Computed values

r2SCAN meta-GGA predicts that Ni8H [P-3m1, No. 164] has a largest local moment of 0.81 μB, a net magnetization of 0.00 T, an absolute spin polarisation at the Fermi level of 0.0 % and an energy advantage of parallel spin alignment over the best alternative arrangement of -5 meV per magnetic atom.
r²SCAN+rVV10 predicts that Li3Cd2Fe3S8 [Cc] has a largest local moment of 3.56 μB, a net magnetization of 0.17 T and an energy advantage of parallel spin alignment over the best alternative arrangement of -256 meV per magnetic atom.
r2SCAN meta-GGA gives manganese diboride (MnB2) [R-3m, No. 166] a largest local moment of 2.10 μB, a net magnetization of 0.00 T, an absolute spin polarisation at the Fermi level of 0.0 % and an energy advantage of parallel spin alignment over the best alternative arrangement of -136 meV per magnetic atom. When MnB2 (AlB2 type, P6/mmm) is measured, the saturation moment per atom is 0.0833 μB (bulk magnetic measurements). When MnB2 (P6/mmm) is measured, the ordered moment is 2.6 μB (for Mn, 77 K).
r²SCAN+U predicts that cobalt(III) fluoride (CoF3) [P2_1/c, No. 14] has a largest local moment of 3.08 μB, a net magnetization of 0.00 T and an energy advantage of parallel spin alignment over the best alternative arrangement of -85.6 meV per magnetic atom. As measured, CoF3 (R-3c) has an ordered moment of 4.4 μB (for Co, 4.2 K).